DFT results

[r²SCAN+rVV10] free-standing Hf₀.₅Zr₀.₅O₂ slab (parent phase: polar orthorhombic Pca21, orientation: (011), cation layers: 12), spontaneous polarization along c, Hf and Zr on alternating atomic planes, 1 × 2 lateral cell, positive face gains and negative face loses 1 O²⁻ per 75 Å² (remark: not checked against measurements): mean bond length in cation layer 7 (counted from the polarization's positive face) = 2.140 Å, mean bond length in cation layer 8 (counted from the polarization's positive face) = 2.140 Å, mean bond length in cation layer 9 (counted from the polarization's positive face) = 2.139 Å, mean bond length in cation layer 10 (counted from the polarization's positive face) = 2.135 Å, mean bond length in cation layer 11 (counted from the polarization's positive face) = 2.130 Å, mean bond length in cation layer 12 (counted from the polarization's positive face) = 2.065 Å
[r²SCAN+rVV10] freestanding ZrO₂ membrane with (100) faces and 7 cation layers, derived from the monoclinic P21/c polymorph, zero adsorbate coverage (remark: not checked against measurements): mean bond length in cation layer 7 (counted from the face with the higher vacuum level) = 2.055 Å
[r²SCAN+rVV10] unsupported r-HfO₂(111) film (R3, 8 cation layers), planes indexed in a 5.1 Å × 5.1 Å × 5.1 Å cell, no surface passivation, +/− faces refer to the polarization as cleaved (remark: not checked against measurements; the film left that phase as it relaxed, and what it became depends on the search): mean bond length in cation layer 7 (counted from the polarization's positive face) = 2.117 Å, mean bond length in cation layer 8 (counted from the polarization's positive face) = 2.101 Å